Computed values

We ran DFT (r2SCAN) on orthorhombic ordered In$_{0.6}$Ga$_{0.4}$P$_{0.8}$As$_{0.2}$ in Imm2 and found that its hole effective mass m$_{h}$* harmonically averaged over directions is 0.175 m0. When rhombohedral Sr$_{4}$SnS$_{5}$ in R$\bar{3}$m is calculated with DFT-PBEsol, the hole effective mass m$_{h}$* harmonically averaged over directions is 3.551 m0, the modulus of rigidity (Hill average) is 33.09 GPa, the aggregate Young's modulus Y (VRH) is 82.61 GPa, the C$_{11}$ is 95.47 GPa and the C$_{12}$ is 28.48 GPa. We ran MS1 on monoclinic BiAsTe$_{2}$S in P2/m and found that its hole effective mass m$_{h}$* harmonically averaged over directions is 0.290 m0. We ran PBEsol+SOC on tetragonal YInOSe$_{2}$ in P4/nmm and found that its hole effective mass m$_{h}$* harmonically averaged over directions is 0.403 m0. When orthorhombic LiInS$_{2}$ in Pmn2$_{1}$ is calculated with hybrid DFT (HSE06) (remark: doubtful), the hole effective mass m$_{h}$* harmonically averaged over directions is 1.155 m0. When monoclinic Hg$_{3}$NBr$_{3}$ in Pm is calculated with DFT-PBEsol, the hole effective mass m$_{h}$* harmonically averaged over directions is 0.990 m0, the modulus of rigidity (Hill average) is 6.34 GPa, the aggregate Young's modulus Y (VRH) is 17.74 GPa, the Poisson's ratio (Voigt–Reuss–Hill average) is 0.399 and the longitudinal sound velocity v$_{l}$ (polycrystalline) is 2.212 km s⁻¹. We ran DFT-PBEsol on rhombohedral KAcSeTe in R3m and found that its hole effective mass m$_{h}$* harmonically averaged over directions is 0.521 m0. When Mg2CdHgZn2Te6 in P2 is calculated with DFT (r2SCAN), the hole effective mass m$_{h}$* harmonically averaged over directions is 0.390 m0, the ω$_{max}$(Γ) of the simulation cell is 264.3 cm^-1 and the excess enthalpy over a mechanical mixture of P2 MgCdZnTe$_{3}$ and P2 MgHgZnTe$_{3}$ is -0.018 meV per atom. We ran DFT (r2SCAN) on triclinic ordered CuIn$_{0.5}$Al$_{0.5}$SeS in P1 and found that its hole effective mass m$_{h}$* harmonically averaged over directions is 0.504 m0, its ω$_{max}$(Γ) of the simulation cell is 418.7 cm^-1 and its excess enthalpy over a mechanical mixture of I$\bar{4}$ Cu$_{2}$InAlS$_{4}$ and I$\bar{4}$ Cu$_{2}$InAlSe$_{4}$ is 3.363 meV per atom. We ran r2SCAN+D4 on tetragonal Al$_{2}$S$_{2}$Se in I4$_{1}$md and found that its hole effective mass m$_{h}$* harmonically averaged over directions is 1.900 m0. We ran AM05 on rhombohedral Cd$_{6}$ZnTe$_{7}$ in R3m and found that its hole effective mass m$_{h}$* harmonically averaged over directions is 0.167 m0. We ran DFT (LDA) on tetragonal AsOBr in P4/nmm and found that its hole effective mass m$_{h}$* harmonically averaged over directions is 0.652 m0. When Ba2CaBi2 in P-3m1 is calculated with MN12-L (remark: doubtful: the gap is so narrow that the bands may be inverted), the hole effective mass m$_{h}$* harmonically averaged over directions is 0.175 m0. We ran AM05 on rhombohedral ordered Ga$_{0.8}$Al$_{0.2}$P$_{0.6}$As$_{0.4}$ in R3m and found that its hole effective mass m$_{h}$* harmonically averaged over directions is 0.172 m0. When hexagonal Ca$_{2}$SrBr$_{6}$ in P$\bar{6}$2m is calculated with LAK (remark: doubtful), the hole effective mass m$_{h}$* harmonically averaged over directions is 3.580 m0. When CuAu-ordered Ga$_{0.5}$Al$_{0.5}$N is calculated with DFT (LDA), the hole effective mass m$_{h}$* harmonically averaged over directions is 0.546 m0. When rhombohedral LiCaCl$_{3}$ in R3c is calculated with rev-vdW-DF2, the hole effective mass m$_{h}$* harmonically averaged over directions is 1.318 m0, the modulus of rigidity (Hill average) is 13.46 GPa, the aggregate Young's modulus Y (VRH) is 34.73 GPa, the C$_{11}$ is 47.58 GPa, the C$_{12}$ is 22.42 GPa and the C$_{13}$ is 17.78 GPa. We ran DFT-PBEsol on monoclinic Y$_{3}$AlIn$_{2}$O$_{9}$ in Cc (remark: doubtful) and found that its hole effective mass m$_{h}$* harmonically averaged over directions is 2.525 m0. When rhombohedral BaSr$_{2}$Lu$_{4}$O$_{9}$ in R3 is calculated with DFT-PBEsol, the hole effective mass m$_{h}$* harmonically averaged over directions is 1.123 m0, the modulus of rigidity (Hill average) is 57.34 GPa, the aggregate Young's modulus Y (VRH) is 149.2 GPa, the C$_{11}$ is 217.0 GPa, the C$_{12}$ is 97.02 GPa and the C$_{13}$ is 63.55 GPa. When HHgCl3 in P-1 is calculated with rVV10 (remark: doubtful), the hole effective mass m$_{h}$* harmonically averaged over directions is 1.701 m0. We ran AM05 on tetragonal Fr$_{2}$NaScBr$_{2}$Cl$_{4}$ in I4/mmm and found that its hole effective mass m$_{h}$* harmonically averaged over directions is 1.593 m0. We ran DFT (LDA) on tetragonal NaK$_{2}$OCl in P4/mbm (remark: doubtful) and found that its hole effective mass m$_{h}$* harmonically averaged over directions is 1.284 m0. When tetragonal Ag2BeS4Sn in No. 121 is calculated with DFT (r2SCAN), the hole effective mass m$_{h}$* harmonically averaged over directions is 0.388 m0. When monoclinic ordered AlP$_{0.5}$As$_{0.5}$ in C2/m is calculated with TM (remark: doubtful), the hole effective mass m$_{h}$* harmonically averaged over directions is 0.309 m0. When tetragonal Cu$_{4}$TiTe$_{4}$ in I$\bar{4}$2m is calculated with HISS, the hole effective mass m$_{h}$* harmonically averaged over directions is 0.657 m0, the modulus of rigidity (Hill average) is 26.16 GPa, the aggregate Young's modulus Y (VRH) is 66.66 GPa, the C$_{11}$ is 74.57 GPa, the C$_{12}$ is 34.10 GPa and the C$_{13}$ is 36.86 GPa. When tetragonal K$_{2}$CdSnO$_{4}$ in I$\bar{4}$ is calculated with DFT-PBEsol, the hole effective mass m$_{h}$* harmonically averaged over directions is 1.620 m0, the C$_{11}$ is 101.2 GPa, the C$_{12}$ is 35.60 GPa, the C$_{13}$ is 38.36 GPa and the C$_{33}$ is 34.29 GPa. We ran mBEEF on Sr3CaCl8 in Pm-3m and found that its hole effective mass m$_{h}$* harmonically averaged over directions is 1.255 m0 and its excess enthalpy over a mechanical mixture of Fm$\bar{3}$m SrCl$_{2}$ and Fm$\bar{3}$m CaCl$_{2}$ is 4.783 meV per atom. When tetragonal ordered Ba$_{0.75}$Ca$_{0.25}$S in P4/mmm is calculated with mTASK (remark: doubtful), the hole effective mass m$_{h}$* harmonically averaged over directions is 0.752 m0. We ran HLE17 on monoclinic ordered In$_{0.5}$Ga$_{0.5}$Te$_{0.25}$Se$_{0.25}$S$_{0.5}$ in Cm and found that its hole effective mass m$_{h}$* harmonically averaged over directions is 0.408 m0. We ran rev-vdW-DF2 on orthorhombic ordered BaTe$_{0.2}$Se$_{0.8}$ in Immm and found that its hole effective mass m$_{h}$* harmonically averaged over directions is 0.479 m0. When C2HgN2Te2 in P21/c is calculated with rVV10, the hole effective mass m$_{h}$* harmonically averaged over directions is 1.382 m0, the modulus of rigidity (Hill average) is 6.01 GPa, the aggregate Young's modulus Y (VRH) is 15.96 GPa and the Poisson's ratio (Voigt–Reuss–Hill average) is 0.327. When rhombohedral Na$_{2}$LiAg$_{3}$C$_{6}$ in R32 is calculated with DFT-PBEsol, the hole effective mass m$_{h}$* harmonically averaged over directions is 1.585 m0, the modulus of rigidity (Hill average) is 15.06 GPa, the aggregate Young's modulus Y (VRH) is 39.20 GPa, the ω$_{max}$(Γ) of the simulation cell is 1977 cm^-1, the excess enthalpy over a mechanical mixture of P$\bar{6}$m2 LiAgC$_{2}$ and P$\bar{6}$m2 NaAgC$_{2}$ is 3.433 meV per atom and the Poisson's ratio (Voigt–Reuss–Hill average) is 0.301.